Simulation summary

When monoclinic TiSnSe2Te2 (Pm, no. 6) is calculated with LDA (remark: doubtful), the density of states within about 0.2 eV of the Fermi level is 0.372 states/eV per atom. We ran GGA-PBE on Ge_Si in tetragonal LaRu2Si2 (I4/mmm, no. 139) (1/10 substitution) and found that its density of states within about 0.4 eV of the Fermi level is 0.477 states/eV per atom. When Zr4MoC5 (R-3m) is calculated with GGA-PBE, the density of states within about 0.4 eV of the Fermi level is 0.256 states/eV per atom. When trigonal ordered Sn0.25Ge0.625Si0.125 (P3m1, no. 156) is calculated with GGA-PBEsol, the lattice constant a is 4.142 Å and the lattice constant c is 13.64 Å.